Simulation summary

compound  symmetry  functional  result
monoclinic CuIr2O5  Pc, No. 7  r²SCAN  net moment 0.01 μB per atom
tetragonal Ga2Te  P4/nmm, No. 129  r2SCAN+rVV10  density 6.26 g/cm³; energy above competing phases 228 meV/atom; cohesive energy 2.91 eV/atom; states at Fermi level 0.42 per eV per atom